With PBEsol on rescaled r2SCAN geometries, we obtain for a free-standing 2.34 nm thick (110) film of AuAl2 (Fm-3m) (11 atomic layers) (remark: not checked against measurements) a formation energy per atom relative to the parent bulk crystal at 0 K of 0.129 eV/atom and an excess energy per unit nominal surface area at 0 K of 1.34 J m⁻². With RPBE on rescaled r2SCAN geometries, we obtain for a suspended (110)-oriented film, 0.8 nm in thickness, of orthorhombic titanium disilicide (#63) (14 atomic layers, symmetric Si termination, as-cut d_12 = 0.40 Å to the subsurface Si layer) (remark: not checked against measurements) an energy per atom relative to the bulk crystal at 0 K (excess atoms referenced to diamond-structure Si) of 0.359 eV/atom and a 0 K surface excess energy per nominal area with a diamond-cubic silicon reservoir for off-stoichiometric atoms of 1.59 J m⁻². With r2SCAN meta-GGA, we obtain for a suspended 0.79 nm diameter [110]-oriented nanowire of cubic tantalum monocarbide (#225) (14-atom Ta7C7 repeat unit) (remark: not checked against measurements; magnetic here, unlike the bulk, perhaps spuriously) a formation energy per atom relative to the parent bulk crystal at 0 K of 1.187 eV/atom and an excess energy per unit nominal surface area at 0 K of 3.38 J m⁻². With r2SCAN meta-GGA, we obtain for a suspended (010)-oriented film, 0.93 nm in thickness, of orthorhombic rhodium silicide (#62) (6-atomic-layer-thick film) (remark: not checked against measurements) a formation energy per atom relative to the parent bulk crystal at 0 K of 0.343 eV/atom and an excess energy per unit nominal surface area at 0 K of 1.86 J m⁻². With RPBE on rescaled r2SCAN geometries, we obtain for a free-standing 1.86 nm thick (101) film of Ru2Al3 (I4/mmm) (31 atomic layers, both faces Al-terminated and cut 0.58 Å above the next Al layer) (remark: not checked against measurements) an E − E_bulk per atom (0 K, μ of excess atoms set to that of metallic Al) of 0.143 eV/atom and a nominal-area surface energy γ (0 K, excess atoms at the chemical potential of bulk Al metal) of 1.54 J m⁻². Calculations on a suspended (110)-oriented film, 1.46 nm in thickness, of cubic platinum dialuminide (#225) (7-atomic-layer-thick film) with RPBE on rescaled r2SCAN geometries (remark: not checked against measurements) yield a formation energy per atom relative to the parent bulk crystal at 0 K of 0.182 eV/atom and an excess energy per unit nominal surface area at 0 K of 1.21 J m⁻². With PBEsol on rescaled r2SCAN geometries, we obtain for a suspended (111)-oriented film, 5 nm in thickness, of cubic gold (#225) (21-atomic-layer-thick film) (remark: not checked against measurements) a formation energy per atom relative to the parent bulk crystal at 0 K of 0.042 eV/atom and an excess energy per unit nominal surface area at 0 K of 0.98 J m⁻². With PBEsol on rescaled r2SCAN geometries, we obtain for a suspended (10-10)-oriented film, 0.78 nm in thickness, of hexagonal tantalum disilicide (#180) (11 atomic layers, symmetric Si termination, as-cut d_12 = 0.66 Å to the subsurface Si layer) (remark: not checked against measurements) an energy per atom relative to the bulk crystal at 0 K (excess atoms referenced to diamond-structure Si) of 0.484 eV/atom and a 0 K surface excess energy per nominal area with a diamond-cubic silicon reservoir for off-stoichiometric atoms of 2.11 J m⁻². Calculations on a suspended 1.47 nm diameter [111]-oriented nanowire of cubic cobalt aluminide (#221) (74-atom Al37Co37 repeat unit) with r2SCAN on rescaled PBEsol geometries (remark: not checked against measurements) yield a formation energy per atom relative to the parent bulk crystal at 0 K of 0.492 eV/atom and an excess energy per unit nominal surface area at 0 K of 2.58 J m⁻². Calculations on a suspended 1.19 nm diameter [110]-oriented nanowire of cubic Al2Sc (#227) (33-atom Al22Sc11 repeat unit) with PBEsol on rescaled r2SCAN geometries (remark: not checked against measurements) yield a formation energy per atom relative to the parent bulk crystal at 0 K of 0.613 eV/atom and an excess energy per unit nominal surface area at 0 K of 1.64 J m⁻². Calculations on a suspended 0.42 nm diameter [0001]-oriented nanowire of trigonal Ni2Al3 (#164) (5-atom Al3Ni2 repeat unit) with RPBE on rescaled r2SCAN geometries (remark: not checked against measurements; run without spin, though it may be magnetic) yield a formation energy per atom relative to the parent bulk crystal at 0 K of 1.386 eV/atom and an excess energy per unit nominal surface area at 0 K of 1.67 J m⁻². Calculations on a suspended (001)-oriented film, 5.38 nm in thickness, of tetragonal zirconium trialuminide (#139) (D0₂₃, 37 atomic layers, symmetric Al termination, cleaved 2.14 Å above the next Al–Zr plane) with PBEsol on rescaled r2SCAN geometries (remark: not checked against measurements) yield an E − E_bulk per atom (0 K, μ of excess atoms set to that of metallic Al) of 0.057 eV/atom and a nominal-area surface energy γ (0 K, excess atoms at the chemical potential of bulk Al metal) of 1.43 J m⁻². Calculations on a free-standing 0.45 nm diameter [111] nanowire of OsAl (Pm-3m) (6 atoms per repeat, as Al3Os3) with PBEsol on rescaled r2SCAN geometries (remark: not checked against measurements) yield a formation energy per atom relative to the parent bulk crystal at 0 K of 2.051 eV/atom and an excess energy per unit nominal surface area at 0 K of 2.72 J m⁻². Calculations on a free-standing 0.76 nm diameter [001] nanowire of Ni2Si (Pnma) (30 atoms per repeat, as Ni20Si10) with RPBE on rescaled r2SCAN geometries (remark: not checked against measurements) yield a formation energy per atom relative to the parent bulk crystal at 0 K of 0.658 eV/atom and an excess energy per unit nominal surface area at 0 K of 1.81 J m⁻². Calculations on a suspended (100)-oriented film, 0.18 nm in thickness, of cubic trimolybdenum silicide (#223) (1-atomic-layer film, both surfaces terminated by mixed Mo/Si) with RPBE on rescaled r2SCAN geometries (remark: not checked against measurements; partly reconstructed from the ideal cut) yield an energy per atom relative to the bulk crystal at 0 K (excess atoms referenced to diamond-structure Si) of 2.365 eV/atom and a 0 K surface excess energy per nominal area with a diamond-cubic silicon reservoir for off-stoichiometric atoms of 2.34 J m⁻². Calculations on a suspended (10-11)-oriented film, 1.07 nm in thickness, of hexagonal vanadium disilicide (#180) (23 atomic layers, symmetric Si termination, as-cut d_12 = 0.60 Å to the subsurface Si layer) with PBEsol on rescaled r2SCAN geometries (remark: not checked against measurements) yield an energy per atom relative to the bulk crystal at 0 K (excess atoms referenced to diamond-structure Si) of 0.326 eV/atom and a 0 K surface excess energy per nominal area with a diamond-cubic silicon reservoir for off-stoichiometric atoms of 2.25 J m⁻².